{"compound": "BaC2O4", "space_group": "#2", "method": "r2SCAN", "average volume per atom [A^3/atom]": 14.3}
{"compound": "Sc2Ir2Ga3 intermetallic", "space_group": "#12", "method": "r2SCAN", "average Sc Bader charge [e]": 1.63, "average Ir Bader charge [e]": -1.79, "average Ga Bader charge [e]": 0.11}